When CeKP₂S₆ in P2₁/c, #14 is calculated with DFT-r2SCAN, the magnetic moment at the Ce site is 1.00 Bohr magnetons.

When Au₆PtBa₁₂ in R3̄, #148 is calculated with DFT-r2SCAN, the DOS at EF is 0.78 per eV per atom.

When MoZnLa₂O₆ in P1̄, #2 is calculated with r2SCAN+U shifted to the HSE06 gap, the n(589 nm) at 59° from the b axis is 2.24, the refractive index at 589 nm for light polarized at 40° to a is 2.27 and the principal index of refraction at λ = 589 nm with vibration direction 11° from c is 2.34.

When Ir₅Co₄ in I4/mmm, #139 is calculated with DFT-r2SCAN (remark: metallic, and in good metals electrons carry most of the heat), the B/G is 1.91, the P-wave velocity VP is 5.11 km s⁻¹, the speed of sound (transverse waves) is 2.84 km s⁻¹, the average sound speed v_avg is 3.16 km s⁻¹, the Debye temperature (ΘD) is 401 K and the κ_min is 1.1 W m⁻¹ K⁻¹.

When CoKCs₂F₆ in Immm, #71 is calculated with DFT-HSE06, the calculated bandgap is 4.1 eV.

We ran DFT-r2SCAN on Ca2NbPt3Ge4 in P-4m2 and found that its Ca 3d contribution to N(EF) in states per eV per Ca atom is 0.21, its Nb 4d contribution to N(EF) in states per eV per Nb atom is 0.86, its Pt 5d contribution to N(EF) in states per eV per Pt atom is 0.29, its Ge 4s contribution to N(EF) in states per eV per Ge atom is 0.046 and its Ge 4p contribution to N(EF) in states per eV per Ge atom is 0.30.

We ran r2SCAN+rVV10 on In₂ZnSe₂S₂ in C2, #5 and found that its elastic constant C46 is 0.0 GPa.

We ran DFT-r2SCAN on In₅AuSc₆ in Cmmm, #65 and found that its elastic constant C44 is 56.5 GPa, its elastic constant C55 is 57.9 GPa and its elastic constant C66 is 29.0 GPa.

When GaCaSrSi in Amm2, #38 is calculated with DFT-r2SCAN, the avg. Bader vol. (Sr) is 21.2 Å^3, the avg. Bader vol. (Ca) is 16.5 Å^3, the avg. Bader vol. (Ga) is 34.7 Å^3 and the avg. Bader vol. (Si) is 36.8 Å^3.

When Mn₂TbO₅ in Pbam, #55 is calculated with r2SCAN+U, the number of 5d electrons per terbium atom in filled states is 1.2, the occupied Tb 5d band centre relative to the VBM is -3.62 eV, the number of 3d electrons per manganese atom in filled states is 4.8, the occupied Mn 3d band centre relative to the VBM is -3.81 eV, the number of 2p electrons per oxygen atom in filled states is 5.0 and the occupied O 2p band centre relative to the VBM is -3.15 eV.

When HT-TiTbGe is calculated with DFT-r2SCAN, the plasma energy ħω_p is 2.58 eV, the Fermi-surface rms average of vF is 3.45 ×10⁵ m/s, the ρ0 × λ is 27.7 ×10⁻¹⁶ Ω m², the plasma frequency along the direction where it is lowest is 1.82 eV, the maximum plasma frequency is 2.89 eV and the resistivity × MFP along the best axis is 22.2 ×10⁻¹⁶ Ω m².

We ran r2SCAN+U on KMoP2O7 in P21/c and found that its formation enthalpy is -2.5 eV per atom.